DFT results

Within r2SCAN+rVV10, Cs₆PI₃ (R3̄c) is found to have a calculated density of 3.81 g/cm³, a decomposition energy (negative if stable) of 70 meV/atom and a cohesive energy (E_coh) of 2.41 eV atom⁻¹. Co₂SrH₆ (P3̄1m) (double counting: fixed, kelvin: 600) was studied in PBEsol+DMFT at 600 K with a fixed double counting, where its magnetic-ion contribution to the states at the poorer edge of the DMFT gap (0 if there is no gap or a wide band sets it) equals 0.0 %.